{"formula": "clean copper (111) surface", "case": "reaction Ru(dmbd)(CO)3 → Ru(dmbd)(CO)2* + CO* (Ru(dmbd)(CO)3 = tricarbonyl(2,3-dimethylbutadiene)ruthenium) at a full inhibitor layer of acetylacetone (enol) (bound by Hacac → C5H7O2* + ½ H2; 2.7 per nm²), less one molecule per cell,, surface cell area 1.48 nm²", "xc": "rev-vdW-DF2//r2SCAN+rVV10", "remark": "not checked against measurements; the inhibitors move aside, over an unknown barrier", "energy change of reaction from isolated reactants to adsorbed products [eV]": -0.87}
{"formula": "unmodified α-Al₂O₃(0001) surface", "case": "etch step *Al + *OH + HF(g) → *Al-F + H2O(g) (HF turning OH into H2O; once the site has reacted with 1 HF), 1.37 nm² supercell", "xc": "ωB97M-V//r2SCAN+rVV10", "remark": "not checked against measurements; a surface atom is also pulled from its site", "net reaction energy including product desorption, relative to the separated reactants [eV]": 1.84, "reaction energy from the separated reactants to the adsorbed products, before desorption [eV]": 0.51}
{"formula": "decomposition of surface-bound CHCC to surface-bound CCC and hydrogen adatom on Ni(111)", "xc": "r2SCAN+rVV10//rev-vdW-DF2", "remark": "not checked against measurements", "ΔE_rxn (species adsorbed separately) [eV]": 0.37}
{"formula": "H-passivated Si(100)-2×1 with each dimer atom bonded to one H", "case": "reaction Si-H* + Mo(NMe2)4 → Si-NMe2* + MoH(NMe2)3 (Mo(NMe2)4 = tetrakis(dimethylamido)molybdenum), surface cell area 1.18 nm²", "xc": "optB88-vdW//r2SCAN+rVV10", "remark": "not checked against measurements", "energy of the separated products relative to the separated reactants [eV]": 0.34}